- Bi2Sb4Se6Te3 [C2/m], sheet, 1 layer: PBE+D3 (remark: doubtful: it includes the strain energy of another functional's geometry) formation energy -0.1 eV/atom
- (110) zincblende BiGa surface, thickness t = 6.7 Å: r2SCAN density of states within about 0.2 eV of the Fermi level 0.121 states/eV per atom
- AuCuSn8 [C222], (100) surface, 9.7 Å film: PBEsol surface energy 0.7 J/m2
- Zn2CdMgO4 [I4/mmm]: MACE-MPA-0 (machine-learned potential) (remark: doubtful: the cell and its end members may not have kept one structure) energy of mixing from MgZnO2 and CdZnO2 in the P4/mmm structure 18.33 meV/atom
- MoTaSe4 [P-6m2], neutral vacancy on the selenium sublattice (V_Se) (next to 3 Ta), calculated in a cell of 24 atoms: LDA (remark: doubtful) density of states within about 0.4 eV of the Fermi level 0.347 states/eV per atom
- Al8Cu3PtNiCo3 [Pmm2]: MACE-MPA-0 (machine-learned potential) bulk modulus 165 GPa
- In4TeSSe2 [Cm]: PBEsol+D3 (remark: doubtful: it includes the strain energy of another functional's geometry) energy of mixing from In2TeSe and In2SSe in the Cm structure 10.71 meV/atom
- Al2Ti, film, in (001) orientation,, ca. 12 Å thick, outermost aluminum exchanged for platinum: WC density of states at the Fermi level 0.659 states/eV per atom